Simulation summary

(0001)-oriented alpha-quartz SiO2 substrate with 9.7 geminal surface hydroxyls per nm², ordered monolayer of the aminosilane C11H19NSi (O-H* + R-SiMe2(NMe2) → O-SiMe2R* + HNMe2, R = benzyl)
functional: optB88-vdW on rev-vdW-DF2 geometries
remark: this kind of calculation missed its lab check
packing density with the lowest energy per molecule (out of 1.95, 2.44 and 3.25): 2.44 molecules/nm²

hydroxylated rutile SnO2(110), with 4.7 terminal OH and 4.7 bridging OH per nm², ordered monolayer of the silanetriol C4H12O3Si (O-H* + R-Si(OH)3 → O-Si(OH)2R* + H2O, R = butyl)
functional: rev-vdW-DF2
remark: this kind of calculation missed its lab check; sensitive to the slab's thickness; the silanes aren't cross-linked; at one density or more, includes a rearrangement of the surface
packing density with the lowest energy per molecule (out of 3.11 and 4.66): 3.11 molecules/nm²

clean cobalt (0001) surface, ordered monolayer of the thiol C12H10S (R-SH → RS* + ½ H2, R = biphenyl-4-yl)
functional: rev-vdW-DF2
remark: this kind of calculation missed its lab check
packing density with the lowest energy per molecule (out of 3.17, 3.81 and 4.76): 3.17 molecules/nm²

bare tetragonal SrTiO3(001), TiO2-ended, ordered monolayer of the amine C18H39N (R-NH2 → RNH2*, R = octadecyl)
functional: r2SCAN+rVV10 on rev-vdW-DF2 geometries
remark: this kind of calculation missed its lab check
packing density with the lowest energy per molecule (out of 3.3 and 4.95): 3.30 molecules/nm²

bare Ir(111), ordered monolayer of the amine C10H6F17N (R-NH2 → RNH2*, R = 1H,1H,2H,2H-perfluorodecyl)
functional: r2SCAN+rVV10 on rev-vdW-DF2 geometries
remark: this kind of calculation missed its lab check
packing density with the lowest energy per molecule (out of 2.24, 2.62 and 3.14): 2.24 molecules/nm²

hydroxyl-terminated α-Al2O3(0001) (bridging OH, 15.3 nm⁻²), ordered monolayer of the aminosilane C15H36N2Si (O-H* + R-SiMe2(NMe2) → O-SiMe2R* + HNMe2, R = 11-aminoundecyl)
functional: rev-vdW-DF2
remark: this kind of calculation missed its lab check
packing density with the lowest energy per molecule (out of 2.04, 2.56 and 3.41): 2.04 molecules/nm²

clean rhodium (111) surface, ordered monolayer of the thiol C11H24S (R-SH → RS* + ½ H2, R = undecyl)
functional: optB88-vdW on rev-vdW-DF2 geometries
remark: this kind of calculation missed its lab check
packing density with the lowest energy per molecule (out of 4.02, 4.6 and 5.36): 4.02 molecules/nm²

bare hexagonal La2O3(0001), ordered monolayer of the carboxylic acid C13H26O2 (R-COOH → RCOO* + H*, R = dodecyl, H* on a surface anion)
functional: r2SCAN+rVV10 on rev-vdW-DF2 geometries
remark: this kind of calculation missed its lab check; at one density or more, includes a rearrangement of the surface
packing density with the lowest energy per molecule (out of 2.99, 3.74 and 4.99): 3.74 molecules/nm²

bare monoclinic HfO2(001), ordered monolayer of the sulfonic acid C10H5F17O3S (R-SO3H → RSO3* + H*, R = 1H,1H,2H,2H-perfluorodecyl, H* on a surface anion)
functional: optB88-vdW on rev-vdW-DF2 geometries
remark: this kind of calculation missed its lab check; at one density or more, includes a rearrangement of the surface
packing density with the lowest energy per molecule (out of 1.9, 2.53 and 3.79): 1.90 molecules/nm²

bare Au(111), ordered monolayer of the amine C10H6F17N (R-NH2 → RNH2*, R = 1H,1H,2H,2H-perfluorodecyl)
functional: BEEF-vdW on rev-vdW-DF2 geometries
remark: this kind of calculation missed its lab check; without the herringbone reconstruction
packing density with the lowest energy per molecule (out of 2.29, 2.75 and 3.43): 2.29 molecules/nm²

bare monoclinic ZrO2(001), ordered monolayer of the alcohol C18H38O (R-OH → RO* + H*, R = octadecyl, H* on a surface anion)
functional: rev-vdW-DF2
remark: this kind of calculation missed its lab check
packing density with the lowest energy per molecule (out of 2.48 and 3.73): 2.48 molecules/nm²

bare wurtzite ZnO(10-10), ordered monolayer of the carboxylic acid C7HF5O2 (R-COOH → RCOO* + H*, R = pentafluorophenyl, H* on a surface anion)
functional: r2SCAN+rVV10 on rev-vdW-DF2 geometries
remark: this kind of calculation missed its lab check
packing density with the lowest energy per molecule (out of 2.39, 2.98 and 3.98): 2.39 molecules/nm²

bare MgO(100), ordered monolayer of the amine C8H19N (R-NH2 → RNH2*, R = octyl)
functional: optB88-vdW on rev-vdW-DF2 geometries
remark: this kind of calculation missed its lab check
packing density with the lowest energy per molecule (out of 3.25, 3.79 and 4.55): 4.55 molecules/nm²